Simulation summary

YBeB (space group P-6m2) by r²SCAN → density ρ 4.23 g/cm³, energy above the lowest-energy combination of other phases 137 meV/atom, E_coh 4.95 eV/atom, DOS at E_F 0.39 per eV per atom
BaCaAl8 (space group P4/mmm), spin-orbit: if heavy by isotropic Eliashberg theory in r²SCAN → isotropic Migdal–Eliashberg critical temperature 0.1 K
Y3AsN4 (space group I-43m) by r²SCAN → enthalpy of formation -1.38 eV/atom
Mn3CoB4 (space group Cmc21) by r²SCAN → maximum magnetic moment on an individual atom 2.33 μ_B, magnetization 1.29 T, modulus of the electron spin polarization P(E_F) 19 %, min(E_non-FM) − E_FM 58 meV per magnetic atom
CuHgSeI (space group Pmma) by HSE06+D3 → computed direct band gap 1.91 eV, computed E_g^SOC 1.80 eV, density ρ 7.25 g/cm³, energy above the lowest-energy combination of other phases 14 meV/atom
Zn2(SeO3)F2 (space group Pnma) by Boltzmann equation in the hybrid HSE06 → fractional contribution of the wave-like channel to κ_ph at T = 300 K (BTE, HSE06 force constants) 18.71 %, κ_L,max/κ_L,min at 300 K (HSE06, BTE) 1.52, smallest principal value of the HSE06 BTE lattice thermal conductivity tensor at 300 K 2.28 W m⁻¹ K⁻¹, phonon ⟨Γ/ω⟩ at 300 K (HSE06, BTE) 3.60 %, average lattice thermal conductivity at 300 K (HSE06) 2.7 W m⁻¹ K⁻¹
PbMo6O12 (space group R-3) by r²SCAN → atomic volume 12.8 Å³/atom
Li2Y6N7 (space group R-3m) by PBEsol → total magnetic moment per atom 0.00 μB/atom